DFT results

compound  case  method  z(10.3 fs) − z(0) for SiH2 [Å]  z(20.8 fs) − z(0) for SiH2 [Å]  z(34.3 fs) − z(0) for SiH2 [Å]  z(55.3 fs) − z(0) for SiH2 [Å]  z(83.8 fs) − z(0) for SiH2 [Å]  z(115.3 fs) − z(0) for SiH2 [Å]
HF-modified H:Si0.5Ge0.5(100)-(2×1) (2.4 added HF/nm², originally one H per dimer atom)  recoil ejection of SiH2 from the surface, SiH2 launched as a whole with 5.216 eV along the outward normal, its Si having 2 bonds to surface Ge and lying 2.95 Å below the outermost atom, 1.22 nm² surface cell, T = 0 K, single trajectory  r²SCAN molecular dynamics  0.57  1.06  1.52  2.01  2.51  3.02